Calculated properties

LDA run on Mo6Ni7(10-11) surface (R-3m, No. 166), 8.0 Å film finished: E_vac − EF = 4.31 eV
HSE06 run on RuRhAlSi(110) surface (F-43m, No. 216), 10.4 Å film finished: E_vac − EF = 4.93 eV
GAM run on PdNiSn, slab cut parallel to the (010) plane, about 9 Å thick (on the ordered crystal's own axes), with Au for the outermost Pd finished: E_vac − EF = 4.37 eV
WC run on AgTeSe4(110) surface (P2/c, No. 13), 11.9 Å film finished: E_vac − EF = 4.87 eV
r2SCAN run on V4MoPt5(101) surface (P4/mmm, No. 123), 10.6 Å film (remark: doubtful: the cell isn't fully relaxed) finished: E_vac − EF = 4.46 eV
HSE12s run on MnFe2Ni(11-20) surface (P3m1, No. 156), 4.9 Å film finished: E_vac − EF = 3.73 eV
PBEsol run on LaPt3Al2(110) surface (Cmcm, No. 63), 12.7 Å film finished: E_vac − EF = 3.86 eV
WC run on YPd2Sn (Fm-3m), (110) surface, 4.7 Å film finished: E_vac − EF = 3.10 eV
LDA run on ZrNi4P2 (P42/mnm), (001) surface, 8.9 Å film finished: E_vac − EF = 4.71 eV
HSE06 run on IrCoNiAl3 (Amm2), (010) surface, 8.2 Å film (remark: doubtful) finished: E_vac − EF = 4.84 eV
r2SCAN run on Co3Si(100) surface (I4/mmm, No. 139), 3.5 Å film finished: E_vac − EF = 4.39 eV
r2SCAN run on ZrTaW2C4(100) surface (P21/m, No. 11), 11.9 Å film finished: E_vac − EF = 4.81 eV
r2SCAN run on AgInBi(100) surface (Immm, No. 71), 8.3 Å film finished: E_vac − EF = 4.13 eV
PBEsol run on V2MoPd, slab cut parallel to the (110) plane, about 11 Å thick finished: E_vac − EF = 4.67 eV
HSE06+D3(BJ) run on ordered AgBr0.5Cl1.5 (Pm, No. 6), two-dimensional crystal, 3 layers (remark: doubtful) finished: E_vac − EF = 7.24 eV
vdW-DF-cx run on Ti3Zr2C2N3(100) surface (C2/m, No. 12), 9.0 Å film finished: E_vac − EF = 3.53 eV
GAM run on HfTi2Se6 (P-31m, No. 162), two-dimensional crystal, 1 layer finished: E_vac − EF = 5.12 eV
r2SCAN run on hexagonal Laves phase ZrV2(10-10) surface, 4.5 Å film finished: E_vac − EF = 3.48 eV
mBEEF run on BaCa2Mg2Sn2(10-11) surface (R-3m, No. 166), 13.0 Å film finished: E_vac − EF = 3.59 eV
r2SCAN run on MgSc2B6 (P6/mmm), (10-10) surface, 14.0 Å film finished: E_vac − EF = 3.77 eV
PBEsol run on Ta4N5, slab cut parallel to the (100) plane, about 14 Å thick finished: E_vac − EF = 3.15 eV
LDA run on Y2NiZn(110) surface (P4/mmm, No. 123), 12.1 Å film finished: E_vac − EF = 3.56 eV
r2SCAN run on Fe3AlGe(10-11) surface (R-3m, No. 166), 16.8 Å film (remark: doubtful) finished: E_vac − EF = 4.49 eV
PBEsol run on ZrPt2Si2 (P4/nmm), (100) surface, 3.9 Å film finished: E_vac − EF = 4.17 eV
PBEsol run on BaTiH4(11-20) surface (R-3m, No. 166), 3.4 Å film finished: E_vac − EF = 1.97 eV
HSE12s run on TaW4Mo4(100) surface (I4/mmm, No. 139), 4.7 Å film finished: E_vac − EF = 3.77 eV
HSE06 run on SrCu (R-3m), (11-20) surface, 4.3 Å film finished: E_vac − EF = 2.73 eV
HSE06 run on LaRhNiSi2(100) surface (P4/nmm, No. 129), 6.1 Å film finished: E_vac − EF = 3.81 eV
HSE06 run on Ti3CuAl2(001) surface (P2/m, No. 10), 13.7 Å film finished: E_vac − EF = 4.16 eV
BEEF-vdW run on Ta8Ru(110) surface (I4/mmm, No. 139), 6.9 Å film finished: E_vac − EF = 5.03 eV
LDA run on CaNbIr2Al(100) surface (I-4m2, No. 119), 6.2 Å film finished: E_vac − EF = 3.72 eV
r2SCAN run on Ti2Ag5(110) surface (I4/mmm, No. 139), 10.2 Å film finished: E_vac − EF = 3.95 eV